{"compound": "tetragonal LaYAu2", "space_group": "P4/mmm, tetragonal", "method": "r2SCAN meta-GGA", "lightness in the CIE L*a*b* color space": 80, "color coordinate a*": -9, "CIE 1976 b* coordinate": 11, "C* value in CIELAB color space": 14}
{"compound": "tetragonal ordered AuGa0.5Al1.5", "space_group": "P-4m2, tetragonal", "method": "r2SCAN meta-GGA", "remark": "metallic, and in good metals electrons carry most of the heat", "Pugh's ratio B/G": 3.07, "longitudinal sound velocity [km s⁻¹]": 4.45, "shear sound velocity [km s⁻¹]": 2.12, "average acoustic velocity [km s⁻¹]": 2.39, "characteristic Debye temperature Θ [K]": 270, "lower limit of lattice thermal conductivity [W m⁻¹ K⁻¹]": 0.70}
{"compound": "rhombohedral AgTaF6", "space_group": "R-3, rhombohedral", "method": "r2SCAN meta-GGA", "15 component of the elastic stiffness tensor in Voigt notation [GPa]": -4.4}
{"compound": "cubic Ti6IrBi", "space_group": "Pm-3, cubic", "method": "r2SCAN meta-GGA", "DOS(E_F) [per eV per atom]": 1.05}